GeSi2 (C2/c), (001) surface, 9.7 Å film, hydrogen-capped; BLYP; ionization energy: 4.41 eV
Sc₂BiO₄Br (P4/mmm), (101) facet, 7.2 Å thick; HSEsol; ionization energy: 6.12 eV
In₃Ga₃Se₄Te₂ (Cm), freestanding sheet, 2 ML; PBE+D3(BJ) (remark: doubtful); ionization energy: 5.24 eV
GaBN2 (R3m), (11-20) surface, 5.8 Å film; PBEsol; ionization energy: 5.40 eV
CuPt-ordered Ga₂PAs, (112̄0) facet, 4.0 Å thick; RPBE; ionization energy: 5.20 eV
AlAs, (110) facet, 8.1 Å thick; HSE06+D3(BJ); ionization energy: 5.85 eV; vs measured: AlAs (F-43m): ionisation energy 6 eV
Sc₂AlN₃ (P3̄m1), (101̄0) facet, 5.3 Å thick; vdW-DF; ionization energy: 4.71 eV
diaspore (HAlO₂) (Pnma), (010) facet, 5.7 Å thick; HSE06@PBE; ionization energy: 8.55 eV